Simulation summary

- trigonal Al$_3$PAsSb (P3m1, #156): LAK volume 25 Å³ per atom
- tetragonal Sn$_2$CGe (P$\bar{4}$m2, #115): SevenNet-l3i5 (machine-learned potential) bulk modulus 72 GPa
- trigonal Ag$_3$Bi$_2$PS$_6$ (P$\bar{3}$m1, #164): GGA-PBEsol (remark: doubtful) density of states within about 0.4 eV of the Fermi level 0.098 states/eV per atom
- hexagonal PbBi (P$\bar{6}$m2, #187): LDA volume 29 Å³ per atom